DFT results

Crystal; Functional; Valence offset (film less substrate) [eV]; Conduction offset (film less substrate) [eV]
tetragonal Sr₂ZnN₂(001)/cubic gallium antimonide (100) interface; r²SCAN+rVV10 with HSE06 band edges; -0.838; 0.168